Relaxed structures from a DFT study of Se on S's site next to interstitial H in MoS2 (P63/mmc); 2H polytype, at the measured lattice

They can include metastable forms, forms that only their symmetry keeps from distorting, and reference structures, such as a clean host or a free molecule. Many lattices were held, and may come from another functional. Learned potentials proposed many of the starting structures, and made any amorphous part.

A supercell with the defect (1 H, 40 Mo, 79 S and 1 Se atoms, charge -1), relaxed in r2SCAN:
121
Lattice="12.676 0 0 1.5845 -2.7444 -12.324 1.5845 13.7222 0" pbc="T T T"
S 6.357 3.653 -10.851
S 3.17 -1.823 -10.81
S 6.333 -1.821 -10.804
S 9.504 -1.834 -10.807
S 12.672 -1.834 -10.813
S 4.743 0.924 -10.798
S 7.916 0.911 -10.812
S 11.089 0.91 -10.812
S 14.264 0.922 -10.799
S 3.148 3.651 -10.798
S 9.509 3.655 -10.824
S 12.684 3.66 -10.8
S 4.76 6.43 -10.849
S 7.927 6.41 -10.821
S 11.096 6.405 -10.811
S 14.262 6.394 -10.797
S 3.168 9.15 -10.809
S 12.678 9.14 -10.803
S 6.34 9.162 -10.816
S 9.507 9.153 -10.808
Mo 4.772 4.588 -9.356
Mo 1.578 -0.923 -9.26
Mo 7.922 -0.913 -9.253
Mo 11.088 -0.92 -9.255
Mo 6.336 1.845 -9.264
Mo 9.501 1.829 -9.262
Mo 12.665 1.824 -9.251
Mo 7.921 4.572 -9.276
Mo 11.077 4.572 -9.263
Mo 3.182 7.314 -9.262
Mo 6.337 7.326 -9.273
Mo 9.508 7.32 -9.26
Mo 4.754 10.068 -9.257
Mo 7.92 10.068 -9.253
Mo 11.091 10.061 -9.251
Mo 14.26 10.063 -9.253
Mo 4.747 -0.909 -9.248
Mo 3.15 1.844 -9.217
Mo 14.26 4.554 -9.216
Mo 12.676 7.312 -9.248
S 1.567 0.897 -7.696
S 4.765 0.92 -7.695
S 7.914 0.926 -7.706
S 11.075 0.909 -7.704
S 6.304 3.681 -7.728
S 9.489 3.658 -7.706
S 12.647 3.655 -7.697
S 4.755 6.368 -7.727
S 7.915 6.401 -7.719
S 11.084 6.399 -7.701
S 14.269 6.414 -7.695
S 3.175 9.142 -7.705
S 6.334 9.145 -7.702
S 9.504 9.147 -7.7
S 12.677 9.145 -7.697
S 4.748 11.893 -7.697
S 7.92 11.897 -7.697
S 11.09 11.891 -7.697
S 14.256 11.889 -7.697
S 3.022 3.577 -7.518
H 2.044 3.009 -6.627
Se 12.682 1.832 -4.794
S 1.593 -0.928 -4.633
S 4.757 -0.915 -4.628
S 7.921 -0.917 -4.631
S 11.085 -0.927 -4.635
S 3.186 1.825 -4.623
S 6.337 1.83 -4.63
S 9.495 1.829 -4.635
S 1.59 4.592 -4.624
S 4.756 4.576 -4.629
S 7.92 4.574 -4.636
S 11.086 4.587 -4.634
S 3.171 7.319 -4.63
S 6.338 7.316 -4.635
S 9.507 7.319 -4.634
S 12.679 7.319 -4.63
S 4.756 10.06 -4.633
S 7.923 10.061 -4.634
S 11.091 10.059 -4.634
S 14.262 10.059 -4.633
Mo 1.603 0.904 -3.081
Mo 4.761 0.913 -3.066
Mo 7.921 0.914 -3.075
Mo 11.075 0.904 -3.082
Mo 3.172 3.66 -3.074
Mo 6.339 3.66 -3.075
Mo 9.505 3.66 -3.081
Mo 12.676 3.679 -3.081
Mo 1.588 6.412 -3.066
Mo 4.756 6.404 -3.074
Mo 7.923 6.403 -3.079
Mo 11.091 6.409 -3.075
Mo 3.172 9.148 -3.075
Mo 6.34 9.146 -3.079
Mo 9.507 9.146 -3.078
Mo 12.676 9.148 -3.077
Mo 4.758 11.888 -3.074
Mo 7.924 11.89 -3.076
Mo 11.09 11.887 -3.077
Mo 14.261 11.889 -3.08
S 12.676 1.829 -1.554
S 3.171 1.83 -1.516
S 6.343 1.832 -1.516
S 9.506 1.831 -1.523
S 1.586 4.577 -1.517
S 4.756 4.574 -1.519
S 7.925 4.574 -1.523
S 11.089 4.576 -1.522
S 3.174 7.322 -1.515
S 6.341 7.318 -1.523
S 9.506 7.319 -1.521
S 12.675 7.323 -1.517
S 1.584 10.064 -1.523
S 4.758 10.06 -1.521
S 7.923 10.06 -1.522
S 11.091 10.06 -1.521
S 3.17 12.802 -1.523
S 6.341 12.802 -1.516
S 9.508 12.805 -1.521
S 12.675 12.803 -1.523
